crystal & symmetry & case & functional & remark & ballistic conductance per width (Fermi level shifted by -0.2 eV) [G₀/nm] & ballistic conductance per width (Fermi level shifted by -0.1 eV) [G₀/nm] & ballistic conductance per width (Fermi level shifted by +0.1 eV) [G₀/nm] & ballistic conductance per width (Fermi level shifted by +0.2 eV) [G₀/nm] \\
\hline
Mo$_{2}$N & I4$_{1}$/amd & unsupported (001) film with a thickness of 0.79 nm, made, 12 atomic layers, 300 K, current along the less conductive in-plane <100> axis & PBEsol + non-self-consistent spin-orbit coupling on rescaled r²SCAN geometries & not checked against measurements & 6.65 & 5.08 & 4.25 & 4.92 \\